Calculated properties

| Crystal | System | Functional | Remark | Result |
|---|---|---|---|---|
| fluorinated rutile GeO2(110), with 5.6 terminal F and 5.6 bridging F per nm² | etch step *GeF + HCl(g) → *GeF-Cl + H (on 1 O) (HCl splitting its H-Cl bond), 1.07 nm² cell | r2SCAN+rVV10 | other bonds change too; sensitive to the slab's thickness | Ge-Cl distance at the transition state (a bond that the reaction forms) 2.42 Å; chlorine–hydrogen separation in the transition state for the bond that breaks 1.41 Å; lower limit for the imaginary reaction-coordinate frequency of the activated complex 507 cm⁻¹ |
| Br-terminated Ge(100)-(2×1) (one Br per dimer atom) | etch step (*Ge)2(*GeBr)GeBr + HCl(g) → (*Ge)2GeBrCl + *GeHBr (HCl breaking the Ge-Ge dimer bond), 1.28 nm² cell | r2SCAN+rVV10 | - | Ge-Cl distance at the transition state (a bond that the reaction forms) 2.50 Å; Ge-H distance at the transition state (a bond that the reaction forms) 1.86 Å; chlorine–hydrogen separation in the transition state for the bond that breaks 1.47 Å; scissile Ge–Ge bond length in the transition-state geometry 3.05 Å; lower limit for the imaginary reaction-coordinate frequency of the activated complex 636 cm⁻¹ |